{"formula": "TiMn2Al5", "sg": "I4/mmm, no. 139", "case": "(114) facet", "xc": "DFT (r2SCAN)", "electron work function [eV]": 4.5}
{"formula": "tetragonal PbTiO3", "sg": "P4mm", "xc": "DFT (PBEsol)", "magnetic moment [Bohr magnetons per atom]": 0.0}
{"formula": "Mg2Al2Ti5O15", "sg": "C2/m, no. 12", "xc": "DFT (r2SCAN)", "K0 [GPa]": 182}
{"formula": "CaGeI4", "sg": "C2/m, no. 12", "case": "(100) facet", "xc": "r²SCAN+rVV10", "E_surf [J/m^2]": 0.1}